Computed values

| Formula | Case | Theory | Mean Bi–OH bond distance [Å] | Number of hydrogen bonds accepted from the solute by outer-shell water molecules | no. of H-bonds accepted from outer H₂O |
|---|---|---|---|---|---|
| [Bi(OH)3](aq) | trigonal pyramidal, singlet | B3LYP-D4/C-PCM with 12 explicit outer waters | 2.146 | 3 | 5 |